| compound | system | method | remark | result |
|---|---|---|---|---|
| amorphous HfO2 with 6.7 OH per nm² | reaction O-H* + Hf(NMe2)4 → O-Hf(NMe2)3* + HNMe2 (Hf(NMe2)4 = tetrakis(dimethylamido)hafnium) at a full inhibitor layer of p-toluidine (bound by toluidine + OH* → C7H8N* + H2O; 4.2 per nm²), less one molecule per cell,, 1.19 nm² cell | optB88-vdW//r²SCAN+rVV10 | not checked against measurements; one patch of a glass that a learned potential made | ΔE$_{rxn}$ (separated reactants → separated products) -0.11 eV |
| TiN(111), with a full layer of O in the places of the next N, and H on one O in three, carrying the product of O-H* + Mo(NMe2)4 → O-Mo(NMe2)3* + HNMe2 | reaction Mo(NMe2)3* + H2 → MoH(NMe2)2* + HNMe2, A = 0.93 nm² per cell | r²SCAN+rVV10 | the precursor's own reaction is doubtful | interatomic distance across the newly formed Mo–H bond in the relaxed product 1.75 Å |
| amorphous SiO2 with 4.1 OH per nm² | reaction O-H* + HfCp(NMe2)3 → O-Hf(C5H5)(NMe2)2* + HNMe2 (HfCp(NMe2)3 = (cyclopentadienyl)tris(dimethylamido)hafnium) at a full inhibitor layer of CF3COOH (bound by CF3COOH + OH* → C2O2F3* + H2O; 3.4 per nm²), less one molecule per cell,, 1.45 nm² cell, gas at 10 Pa | transition-state theory on optB88-vdW//r²SCAN+rVV10 | not checked against measurements; one patch of a glass that a learned potential made; the slab has a lower form; with estimated vibrations | log10 of the surface reaction rate constant relative to the adsorbed state, k in s⁻¹, T = 250 °C 12.5; decadic logarithm of the reverse reaction rate constant, k in s⁻¹, at 250 °C 12.0; log10 of the reaction probability at 250 °C 0.0 |